* KCdZn₂(BO₃)₂F in #163: r²SCAN G-modulus 33.8 GPa, E-modulus 90.0 GPa, Poisson's coefficient ν 0.33, calculated density 4.21 g/cm^3, bulk modulus −V(∂P/∂V) 81.6 GPa, elastic anisotropy (universal index) 1.4